Calculated properties

* orthorhombic GaLaO<sub>3</sub>, point defect Al<sub>Ga</sub>, Al doping level: 12.5%: HSE06 unit-cell edge length a 5.482 angstrom, b lattice parameter 7.751 angstrom, lattice constant c 5.494 angstrom, average distance from the dopant site to its 6 nearest neighbors 1.925 angstrom, volumetric strain based on volume per atom -1.056 %
* Zn<sub>2</sub>Pd<sub>5</sub>Mg (space group #139), (100) face, 4.1 Å thick film: PET-OMAD-S (machine-learned potential) E<sub>surf</sub> 1.54 J/m2
* 2H-Au, (11-20) face, 8.5 Å thick film: BLYP (remark: doubtful) average DOS within approximately ±0.2 eV of the Fermi level 0.219 states/eV per atom
* As<sub>2</sub>Te<sub>3</sub>, point defect V<sub>As</sub><sup>0</sup> in a sheet, calculated in a cell of 35 atoms: HSE06 calculated maximum gap around the Fermi energy 1.272 eV, calculated highest occupied to lowest unoccupied eigenvalue gap 0.000 eV
* In<sub>2</sub>Zn<sub>3</sub>Ba<sub>2</sub> (space group #12), point defect Al<sub>Zn</sub> (4-fold site), substitution level 1/12: r2SCAN+SOC (remark: doubtful: it includes the strain energy of another functional's geometry) substitutional energy -0.07 eV
* Al<sub>4</sub>InCuO<sub>8</sub> (space group #216), point defect V<sub>Cu</sub><sup>0</sup>, calculated in a cell of 56 atoms: B3PW91 calculated maximum gap around the Fermi energy 1.302 eV, calculated highest occupied to lowest unoccupied eigenvalue gap 0.000 eV, net magnetic moment of the simulation cell (spin only) 1 Bohr magnetons, largest on-site spin moment 0.285 Bohr magnetons
* RhLaMgSi<sub>2</sub> (space group #119), point defect Al<sub>Si</sub>, substitution level 1/10: optB86b-vdW average DOS within approximately ±0.4 eV of the Fermi level 0.570 states/eV per atom
* Cu<sub>3</sub>Ir<sub>4</sub>O<sub>12</sub> (space group #204), point defect Ir<sub>i</sub><sup>0</sup>, 38 atoms per supercell, pure elements as reference: PET-OMAD-S (machine-learned potential) formation energy E<sub>f</sub> 3.44 eV
* Mo<sub>2</sub>VB<sub>2</sub> (space group #127), (101) face, 8.2 Å thick film: HSE06 (remark: doubtful: it includes the strain energy of another functional's geometry) E<sub>surf</sub> 3.84 J/m2
* Zr<sub>5</sub>N<sub>5</sub>O<sub>2</sub> (space group #12), point defect V<sub>N</sub><sup>0</sup> (5-fold site), calculated in a cell of 36 atoms: r2SCAN+SOC (remark: doubtful: the average over energy may be far from the value at the Fermi level itself, and can even change the other way) average DOS within approximately ±0.4 eV of the Fermi level 0.123 states/eV per atom
* Sn<sub>4</sub>MnTe<sub>5</sub> (space group #79), (110) face, 20.7 Å thick film: EV93 (remark: not the ground state) largest on-site spin moment 4.293 Bohr magnetons
* NaLi2AgI4 (space group I-42m): PET-MAD-S 1.6+D3(BJ) (machine-learned potential) G<sub>Hill</sub> 1.83 GPa, Hill-averaged Young's modulus 5.32 GPa, elastic constant C<sub>11</sub> 18.43 GPa, elastic constant C<sub>12</sub> 16.55 GPa, elastic constant C<sub>13</sub> 17.19 GPa, elastic constant C<sub>33</sub> 22.03 GPa
* Sr2AuSb (space group P4/mmm), neutral Au interstitial, 32-atom cell: r2SCAN greatest distance moved by any host atom 1.915 angstrom
* Ca2Ni4AlSi3 (space group C222), Sb substituting for Si (4-fold site), 1 in 9: PBEsol average DOS within approximately ±0.4 eV of the Fermi level 0.596 states/eV per atom
* Zr3Pt2PdZn3 (space group P-62m), (10-10) surface, 6.2 Å film: LDA (remark: doubtful: it includes the strain energy of another functional's geometry) E<sub>surf</sub> 2.50 J/m2
* Ge4Te3Se (space group Pm-3m): LDA G<sub>Hill</sub> 48.40 GPa, Hill-averaged Young's modulus 115.3 GPa, maximum zone-centre phonon frequency ω<sub>max</sub> of the modelled cell 117.0 cm-1, ν (Hill average) 0.191, polycrystalline longitudinal sound velocity 4.475 km s⁻¹, v<sub>t</sub> (polycrystal) 2.765 km s⁻¹
* HfZrAsP (space group P-6m2), neutral Hf vacancy, 32-atom cell: r2SCAN average outward displacement of the defect's nearest neighbors -0.038 angstrom, greatest distance moved by any host atom 0.082 angstrom
* AlMnSi (space group #129), (001) face, 22.8 Å thick film: v2-sregTM magnetization M 0.61 μ_B/atom
* Zr<sub>5</sub>P<sub>2</sub>Se<sub>4</sub> (space group #12), point defect Sc<sub>Zr</sub> (site 1 of 3), substitution level 1/15: r2SCAN+D3(BJ) substitutional energy -0.65 eV
* TaHf<sub>2</sub>SSe<sub>5</sub>, free-standing 2D crystal: BEEF-vdW electron work function 5.10 eV
* InPt<sub>4</sub>Ba (space group #216), point defect He<sub>i</sub><sup>0</sup>, 24 atoms per supercell, pure elements as reference: r2SCAN (remark: doubtful) formation energy E<sub>f</sub> 2.31 eV
* LiNaTe (space group #62), (010) face, 9.1 Å thick film: PBEsol conduction band minimum below the vacuum level 2.50 eV
* Ti6SnGePt (space group P-6): optB86b-vdW calculated band-gap energy 0.00 eV
* AlGa<sub>2</sub>As<sub>3</sub> (space group #9), (010) face, 6.9 Å thick film: r2SCAN calculated band-gap energy 1.68 eV
* Nb3Mo (space group Fm-3m): LDA average DOS within approximately ±0.4 eV of the Fermi level 1.112 states/eV per atom
* CoVZr (space group #74): PET-OMat-S (machine-learned potential) (remark: doubtful: the cell and its end members may not have kept one structure) formation energy referenced to the I4/mcm phases of V<sub>2</sub>Co and Zr<sub>2</sub>Co -76.88 meV atom⁻¹
* Zn<sub>4</sub>BeSe<sub>3</sub>Te<sub>2</sub> (space group #44), point defect Li<sub>Zn</sub> (site 2 of 4), substitution level 1/12: r2SCAN unit-cell edge length a 3.961 angstrom, b lattice parameter 4.097 angstrom, lattice constant c 29.26 angstrom, average distance from the dopant site to its 4 nearest neighbors 2.587 angstrom, volumetric strain based on volume per atom -0.267 %
* FeCrSi (space group #216), (110) face, 9.4 Å thick film: SevenNet-0 (machine-learned potential) E<sub>surf</sub> 1.82 J/m2
* CoCl<sub>3</sub> (space group #12), free-standing 2D crystal, number of layers: 2: r2SCAN+rVV10 (remark: doubtful) m<sub>h</sub>* (harmonic average over directions) 3.040 m0
* Cu<sub>2</sub>SrBaO<sub>4</sub> (space group #2): PBEsol crystal density 5.708 g/cm^3, average nearest-neighbor distance 2.039 angstrom, unit-cell edge length a 5.467 angstrom, b lattice parameter 5.475 angstrom, lattice constant c 8.318 angstrom, average distance from Sr to its 7 nearest neighbors 2.652 angstrom
* AuPd<sub>3</sub>Fe<sub>2</sub> (space group #123), (110) face, 7.7 Å thick film: TASK average DOS within approximately ±0.2 eV of the Fermi level 0.615 states/eV per atom, largest on-site spin moment 3.552 Bohr magnetons
* Pd<sub>3</sub>Mg<sub>2</sub>Si (space group #166), point defect Bi<sub>Si</sub>, substitution level 1/4: r2SCAN+SOC (remark: doubtful: it includes the strain energy of another functional's geometry) substitutional energy 1.81 eV